1. indium zinc oxide (amorphous, 1 In per 5 Zn), Zn atom (bonded to 4 O; 3.91 Å from the defect) at an O vacancy holding one H (charge -1; as H on metal; the missing O was bonded to 3 In; nearest metals In at 2.1 Å, In at 2.1 Å, In at 2.3 Å, In at 3.5 Å and Zn at 3.5 Å): HSE06 on r2SCAN geometries (remark: such values missed their lab check; a learned potential made the glass; it may ionize in a larger cell; metals trap two of the electrons, and in HSE06 such forms are almost never as stable as charge +1) quadrupole coupling C_Q of ⁶⁷Zn -19.0 MHz
2. non-crystalline In–Ga–Zn oxide with [In]:[Ga]:[Zn] = 5:1:6, Zn atom (bonded to 4 O and 1 H; to 4 O without the defect; 2.21 Å from the defect) at interstitial H (charge -1; as H on metal; nearest metals In at 1.8 Å, Zn at 2.2 Å, Zn at 2.5 Å, Zn at 3.2 Å and In at 3.3 Å): r2SCAN meta-GGA (remark: such values missed their lab check; a learned potential made the glass; usually not the lowest form at this charge; the sign means little, as η is near 1) quadrupole coupling C_Q of ⁶⁷Zn 23.5 MHz, field-gradient asymmetry η 0.95